Simulation summary

Task: estimate the r2SCAN meta-GGA result for Mn₄Li₆Sb₅ (space group No. 82).
Answer: energy of formation -0.48 eV per atom

Q: What does r2SCAN meta-GGA give for Ni₃Mg₅Sb (space group No. 3) (spin-unpolarized)?
A: The energy of formation is -0.19 eV per atom.

Task: estimate the r2SCAN meta-GGA result for Sr2CoFeO6 (space group I4/mmm).
Answer: energy of formation -2.12 eV per atom

Task: estimate the DFT (PBE) result for AlPdBaLi (space group No. 129).
Answer: energy of formation -0.41 eV per atom

Q: What does r2SCAN+rVV10 give for MoCu₂Se₄ (space group No. 121)?
A: The energy of formation is -0.39 eV per atom.

Task: estimate the DFT (PBE) result for caesium hexabromoniobate(V) (CsNbBr₆) (space group No. 148).
Answer: energy of formation -1.16 eV per atom

Task: estimate the r2SCAN meta-GGA result for SrCaC₂O₆ (space group No. 11).
Answer: energy of formation -2.42 eV per atom

Q: What does DFT (PBE) give for Ru₂Ni₂EuB₄ (space group No. 77)?
A: The energy of formation is -0.41 eV per atom.

Q: What does r2SCAN+U give for Mn ferrite (MnFe₂O₄) (space group No. 8)?
A: The energy of formation is -1.78 eV per atom.
In experiments on MnFe2O4 (spinel, Fd-3m), the formation enthalpy is -292.8 kcal/mol (298 K, galvanic cell EMF).

Task: estimate the r2SCAN+rVV10 result for cesium thallium trichloride (CsTlCl₃) (space group No. 14).
Answer: energy of formation -1.62 eV per atom

Task: estimate the r2SCAN meta-GGA result for LaPtSn (space group P-6m2).
Answer: energy of formation -1.11 eV per atom

Task: estimate the r2SCAN meta-GGA result for CoMnLaSi₂ (space group No. 129).
Answer: energy of formation -0.65 eV per atom

Q: What does r2SCAN meta-GGA give for La3Ir7B2 (space group R-3m)?
A: The energy of formation is -0.74 eV per atom.

Task: estimate the r2SCAN+U result for Ni₃Tl₂K₂Cl₁₀ (space group No. 12).
Answer: energy of formation -1.35 eV per atom

Task: estimate the DFT (PBE) result for barium nickel tetrafluoride (BaNiF₄) (space group No. 36).
Answer: energy of formation -2.81 eV per atom

Q: What does r2SCAN meta-GGA give for W2NiIr4Ga (space group I4/mmm)?
A: The energy of formation is -0.30 eV per atom.

Task: estimate the DFT (PBE) result for CaAlF5 (space group C2221).
Answer: energy of formation -3.64 eV per atom

Task: estimate the r2SCAN meta-GGA result for PtCo₂Mn (space group No. 139).
Answer: energy of formation -0.15 eV per atom

Q: What does r2SCAN meta-GGA give for Pb₃CsO₆ (space group No. 162)?
A: The energy of formation is -1.08 eV per atom.

Q: What does r2SCAN meta-GGA give for MnBaON (space group No. 129)?
A: The energy of formation is -1.68 eV per atom.

Task: estimate the r2SCAN+rVV10 result for BiTlOF₂ (space group No. 62).
Answer: energy of formation -1.89 eV per atom

Task: estimate the r2SCAN meta-GGA result for NaFeAlH6 (space group F-43m).
Answer: energy of formation 0.01 eV per atom

Task: estimate the HSE06 hybrid DFT result for GaLiSi₂N₄ (space group No. 7).
Answer: energy of formation -1.06 eV per atom

Task: estimate the r2SCAN+U result for MgFe₃O₁₀P₂ (space group No. 5).
Answer: energy of formation -2.27 eV per atom